Calculated properties

LAK run on Cu3MgCd2P4 (P-42m) (remark: doubtful: it includes the strain energy of another functional's geometry) finished: mixing energy relative to Cu3Cd3P4 and Cu3Mg3P4 in the P-43m structure = 5.401 meV per atom